DFT results

* hexagonal lutetium oxide: HSE06+BSE refractive index at λ = 589 nm from the Bethe–Salpeter equation 2.180; vs expt.: Lu2O3 (Ia-3): refractive index 1.93 (ceramic, at 532 nm)
* PbS2 (I4/mcm): PBEsol V/N 22.9 Å³/atom
* ordered BaMg2Zn0.5Cd0.5Au (P4mm, no. 99), 1/1 superlattice: r2SCAN V/N 26.4 Å³/atom
* Zn4CuCaBaGe3 (P-4m2, no. 115), 2/2 superlattice: r2SCAN heat of formation -0.35 eV atom⁻¹
* SnPt2SrSi (P4/nmm, no. 129): PET-MAD-S 1.6 (machine-learned potential) V/N 20.5 Å³/atom
* Pt2Co (I4/mmm, no. 139): PBEsol total magnetic moment per atom 0.86 μ_B/atom
* Au3Pd3Mo2 (Pmmn, no. 59), 2/2 superlattice: PBEsol+DMFT largest screened d-shell local moment in the paramagnetic phase 1.096 μ_B, largest instantaneous d-shell moment m_inst 2.160 μ_B, quasiparticle mass renormalization 1.547
* Ti4MoCo3 (P4/mmm): PET-OMat-S (machine-learned potential) elastic constant C44 47.60 GPa, VRH Poisson's ratio 0.353, speed of sound (longitudinal, polycrystalline) 5.763 km/s, transverse elastic wave velocity in the polycrystal 2.746 km/s, elastic-constant Debye temperature TD 382.9 K